We ran r2SCAN on BaRh<sub>2</sub>Ge<sub>2</sub>As<sub>4</sub> (P-1) and found that its atomic volume is 22.3 Å³ per atom.
We ran r2SCAN+rVV10 on Cu2Te (C2/m) (no spin) and found that its atomic volume is 18.7 Å³ per atom.